First-principles data

MACE-MPA-0 (machine-learned potential) gives palladium magnesium boride (Pd$_{6}$Mg$_{2}$B) in Fm$\bar{3}$m a bulk elastic modulus of 128 GPa. HSE06 gives intermetallic Ta$_{4}$Ir in I4/m a bulk elastic modulus of 243 GPa. CHGNet 0.3.0 (machine-learned potential) predicts that lanthanum copper oxide (La$_{3}$Cu$_{2}$O$_{7}$) in I4/mmm has a bulk elastic modulus of 153 GPa. CHGNet 0.3.0 (machine-learned potential) gives magnesium cadmium fluoride (MgCd$_{2}$F$_{6}$) in P$\bar{3}$1m a bulk elastic modulus of 80 GPa. PBEsol gives Zr7W6O30 in P3 a bulk elastic modulus of 104 GPa. r2SCAN predicts that ordered Hf$_{0.5}$Zr$_{0.5}$Fe$_{2}$ in P$\bar{3}$m1 (on the lattice of HfTiFe4) has a bulk elastic modulus of 184 GPa. PET-MAD-S 1.6 (machine-learned potential) predicts that Zr4N3 in C2/m has a bulk elastic modulus of 185 GPa. PET-MAD-S 1.6 (machine-learned potential) predicts that ordered PbS$_{0.625}$Se$_{0.125}$Te$_{0.25}$ in P2/m has a bulk elastic modulus of 50 GPa. PBEsol gives intermetallic BaCuBi in P6$_{3}$/mmc a bulk elastic modulus of 44 GPa. PBEsol gives intermetallic Mo$_{6}$RhPd in Pm$\bar{3}$ a bulk elastic modulus of 277 GPa. PET-OMat-S (machine-learned potential) gives lanthanum ruthenium gallium silicide (La$_{2}$Ru$_{2}$GaSi) in P4mm a bulk elastic modulus of 57 GPa. r2SCAN predicts that intermetallic Ta$_{2}$CrCo in P4/mmm has a bulk elastic modulus of 239 GPa.